Relaxed structures from a DFT study of the reaction Al(CH3)2Cl* → Al(CH3)2* + Cl* on Al-terminated Al3Ta(110) precovered with 5.7 I per nm²

They can include metastable forms and reference structures, such as a clean host or a free molecule. Learned potentials proposed many of the starting structures, and made any amorphous part.

A slab (Al66I8Ta18), relaxed in rev-vdW-DF2 with the first 48 atoms held:
92
Lattice="10.8783 0 0 -2.7196 12.8247 0 0 0 27.5" pbc="T T F"
Al 1.36 2.138 6
Al 4.079 2.138 6
Al 6.799 2.138 6
Al 9.518 2.138 6
Al -1.36 6.412 6
Al 1.36 6.412 6
Al 4.079 6.412 6
Al 6.799 6.412 6
Al -1.36 10.687 6
Al 1.36 10.687 6
Al 4.079 10.687 6
Al 6.799 10.687 6
Al 0 0 7.36
Ta 2.72 0 7.36
Al 5.439 0 7.36
Ta 8.159 0 7.36
Ta 0 4.275 7.36
Al 2.72 4.275 7.36
Ta 5.439 4.275 7.36
Al 8.159 4.275 7.36
Al 0 8.55 7.36
Ta 2.72 8.55 7.36
Al 5.439 8.55 7.36
Ta 8.159 8.55 7.36
Al 1.36 2.138 8.72
Al 4.079 2.138 8.72
Al 6.799 2.138 8.72
Al 9.518 2.138 8.72
Al -1.36 6.412 8.72
Al 1.36 6.412 8.72
Al 4.079 6.412 8.72
Al 6.799 6.412 8.72
Al -1.36 10.687 8.72
Al 1.36 10.687 8.72
Al 4.079 10.687 8.72
Al 6.799 10.687 8.72
Ta 0 0 10.079
Al 2.72 0 10.079
Ta 5.439 0 10.079
Al 8.159 0 10.079
Al 0 4.275 10.079
Ta 2.72 4.275 10.079
Al 5.439 4.275 10.079
Ta 8.159 4.275 10.079
Ta 0 8.55 10.079
Al 2.72 8.55 10.079
Ta 5.439 8.55 10.079
Al 8.159 8.55 10.079
Al 1.359 2.134 11.398
Al 6.812 2.148 11.43
Al 9.518 2.142 11.431
Al -1.349 6.422 11.444
Al 1.367 6.41 11.424
Al 4.073 6.405 11.447
Al 6.789 6.415 11.431
Al 1.352 10.673 11.406
Al 4.08 10.688 11.377
Al 6.801 10.695 11.398
Al 4.093 2.139 11.453
Al -1.367 10.687 11.469
Ta 2.715 0.018 12.722
Ta 0.017 4.28 12.716
Ta 5.453 4.275 12.731
Ta 8.146 8.535 12.707
Ta 8.161 0.043 12.87
Al 2.736 4.244 12.938
Ta 2.702 8.492 12.885
Al 5.426 0.072 12.991
Al 8.179 4.322 12.97
Al -0.038 8.535 13.016
Al 5.436 8.487 12.959
Al -2.702 12.816 13.015
Al 1.368 2.151 14.024
Al 6.901 10.563 14.005
Al 4.046 10.672 13.979
Al 1.248 10.801 14.023
Al 4.06 2.166 14.23
Al 9.584 2.23 14.151
Al 6.783 2.261 14.183
Al 1.315 6.301 14.159
Al 6.826 6.399 14.152
Al 9.511 6.417 14.224
Al 4.126 6.284 14.257
Al -1.37 10.702 14.274
I 5.541 11.887 15.942
I 2.454 9.357 15.96
I 2.564 5.425 16.42
I 8.32 2.857 16.482
I 5.974 7.201 16.533
I 4.514 1.51 16.721
I -0.994 6.881 16.749
I -1.446 11.12 16.836
